Calculated properties

We ran r2SCAN meta-GGA on monoclinic Zr2GaSi (space group P21/m) and found that its elastic constant (C11) is 286 GPa, its elastic constant (C12) is 59.2 GPa, its elastic constant (C13) is 77.0 GPa, its elastic constant (C22) is 250 GPa, its elastic constant (C23) is 96.7 GPa and its elastic constant (C33) is 213 GPa.
We ran r2SCAN meta-GGA on monoclinic LaAcO2(O2) (space group Cm) and found that its elastic constant (C11) is 187 GPa, its elastic constant (C12) is 102 GPa, its elastic constant (C13) is 83.4 GPa, its elastic constant (C22) is 187 GPa, its elastic constant (C23) is 91.6 GPa and its elastic constant (C33) is 170 GPa.
We ran r2SCAN meta-GGA on orthorhombic NaLi3Ge2 (space group Pnma) and found that its elastic constant (C44) is 31.4 GPa, its elastic constant (C55) is 16.6 GPa and its elastic constant (C66) is 17.4 GPa.
We ran r²SCAN+rVV10 on orthorhombic LiEuSb (space group Pnma) and found that its elastic constant (C44) is 40.3 GPa, its elastic constant (C55) is 33.4 GPa and its elastic constant (C66) is 38.9 GPa.
When rhombohedral SbAs3 (space group R3m) is calculated with r²SCAN+rVV10, the elastic constant (C11) is 127 GPa, the elastic constant (C12) is 43.0 GPa, the elastic constant (C13) is 28.6 GPa, the elastic constant (C33) is 35.4 GPa, the elastic constant (C44) is 37.5 GPa and the elastic constant (C14) is 23.3 GPa.
We ran r2SCAN meta-GGA on orthorhombic Yb2Tl (space group Pnma) and found that its elastic constant (C44) is 25.6 GPa, its elastic constant (C55) is 17.1 GPa and its elastic constant (C66) is 24.3 GPa.
We ran r²SCAN+U on Na14Mn2O9 (space group P-3) and found that its elastic constant (C15) is -3.0 GPa.
When C10H24BrN2NaO5 (space group C2) is calculated with r²SCAN+rVV10, the elastic constant (C44) is 7.2 GPa, the elastic constant (C55) is 5.1 GPa, the elastic constant (C66) is 8.9 GPa, the elastic constant (C15) is 2.2 GPa, the elastic constant (C25) is 0.8 GPa and the elastic constant (C35) is -0.9 GPa.
When triclinic MgFeV(P2O7)2 (space group P1) is calculated with r²SCAN+U, the elastic constant (C11) is 112 GPa, the elastic constant (C12) is 37.6 GPa, the elastic constant (C13) is 36.5 GPa, the elastic constant (C22) is 132 GPa, the elastic constant (C23) is 42.3 GPa and the elastic constant (C33) is 119 GPa.
When monoclinic Ba4Zn2Ga3 (space group C2/m) is calculated with r2SCAN meta-GGA, the elastic constant (C44) is 9.6 GPa, the elastic constant (C55) is 19.2 GPa, the elastic constant (C66) is 16.9 GPa, the elastic constant (C15) is -2.9 GPa, the elastic constant (C25) is -1.4 GPa and the elastic constant (C35) is 4.9 GPa.
When cubic Li2AuIn (space group F-43m) is calculated with r2SCAN meta-GGA, the elastic constant (C11) is 72.9 GPa, the elastic constant (C12) is 56.3 GPa and the elastic constant (C44) is 42.5 GPa.
We ran r²SCAN+rVV10 on monoclinic Ba4PdAs (space group P2/m) and found that its elastic constant (C11) is 19.4 GPa, its elastic constant (C12) is 7.5 GPa, its elastic constant (C13) is 9.0 GPa, its elastic constant (C22) is 29.5 GPa, its elastic constant (C23) is 9.4 GPa and its elastic constant (C33) is 28.3 GPa.